DFT results

LiNbO3-type ZnGeO3 (space group R3c), Zr substituting for Zn, 1 in 8 | DFT (PBEsol) | calculated maximum bandgap in the neighbourhood of the Fermi energy: 1.265 eV | calculated energy of the lowest unoccupied state relative to the highest occupied state: 1.265 eV
Cs2Mg2Zn6As3P3 (space group C2) | DFT (PBEsol) | effective mass of electrons: 0.21 mₑ
Li3CoO (space group R-3m, No. 166) | r²SCAN-L | maximum site-projected spin moment: 2.019 μ_B
Mo3Ru5 (space group P-6m2), (11-20) surface, 4.1 Å film | DFT (PBEsol) | calculated bandgap: 0.0 eV
Hf6ZrTi2 (space group P6/mmm, No. 191), (10-10) slab, 8.4 Å thick | optB88-vdW (remark: doubtful: it includes the strain energy of another functional's geometry) | surface energy: 2.0 J m⁻²
CaAg2Ga (space group R-3m, No. 166), (10-10) slab, 3.9 Å thick | r²SCAN+D3(BJ) | electron work function: 3.3 eV
K2HOBr (space group P21/m, No. 11), (100) slab, 6.3 Å thick | DFT (r2SCAN) | calculated bandgap: 4.0 eV
gadolinium digermanate (space group C2/m, No. 12), (110) slab, 11.1 Å thick | HSEsol | calculated bandgap: 5.1 eV